Simulation summary

crystal & space group & functional & net spin moment [Bohr magnetons per atom] \\
\hline
TlCuMnTeSe2 & P21/m & r²SCAN & 0.53 \\
orthorhombic Ag1 Sc3 & Imma, #74 & r²SCAN & 0.00 \\
triclinic Co1 F6 Li1 & P-1, #2 & r2SCAN+U & 0.00 \\
hexagonal Ti5 W1 & P-62m, #189 & r²SCAN & 0.16 \\
tetragonal Hf1 In1 Ti1 Zn1 & P4mm, #99 & r²SCAN & 0.32 \\
NiInPuO6 & P-31c & r2SCAN+U & 0.00 \\
orthorhombic Ge1 Ni1 V1 & Pnma, #62 & r²SCAN & 0.00 \\
UAuGa & P63/mmc & r²SCAN & 0.00 \\
Tl2PaZr2Se6 & C2/m & r2SCAN+rVV10 & 0.27 \\
tetragonal Al2 Cu1 Mn1 Pt2 Ti2 & P-4m2, #115 & r²SCAN & 0.00 \\
tetragonal La2 Mg1 Rh4 Sb3 & P-4m2, #115 & r²SCAN & 0.00 \\
orthorhombic Mn1 Rb2 S4 Si1 & Fddd, #70 & r2SCAN+rVV10 & 0.00 \\
hexagonal Ga3 Pt1 Ti2 & P6_3/mmc, #194 & r²SCAN & 0.00 \\
rhombohedral Fe9 La1 Nb2 & R-3m, #166 & r²SCAN & 1.56 \\
Ca3YTi4O12 & Pm & r2SCAN+U & 0.05 \\
elpasolite Cs2KGdCl6 & - & r2SCAN+rVV10 & 0.70 \\
tetragonal Al1 V1 Zn2 & P4/mmm, #123 & r²SCAN & 0.00 \\
tetragonal Cs3 F7 Mn1 & P4/mbm, #127 & r2SCAN+U & 0.27 \\
rhombohedral Ge1 Mn2 O6 Zn1 & R3, #146 & r2SCAN+U & 0.80 \\
hexagonal Cr6 P4 Sc1 & P-6m2, #187 & r²SCAN & 0.00 \\
VMn6Ga3 & P21/m & r²SCAN & 1.13 \\
tetragonal Cl2 Eu1 F2 Sr1 & P4mm, #99 & r²SCAN & 1.17 \\
trigonal Ag1 Br6 Rb1 Re1 & P-31c, #163 & r2SCAN+rVV10 & 0.00 \\
Na2Cu2CrSe4 & C2/m & r²SCAN & 0.31 \\
FrMnCl3 & P63/mmc & r2SCAN+U+rVV10 & 0.00 \\
C14H9O10S2Yb & P-1 & r2SCAN+rVV10 & 0.00 \\
tetragonal Au1 Ti1 V1 & P4/nmm, #129 & r²SCAN & 0.00 \\
YZr2Ti2 & P4/mbm & r²SCAN & 0.00 \\
monoclinic Cl6 Cr1 Cs1 Cu1 & C2, #5 & r2SCAN+U+rVV10 & 0.00 \\
monoclinic Ba2 Cl8 Np1 & C2/m, #12 & r2SCAN+rVV10 & 0.27 \\
C14 PuOs2 & - & r²SCAN & 1.36 \\
monoclinic Am1 O15 Sr4 Ti5 & C2/m, #12 & r2SCAN+U & 0.28 \\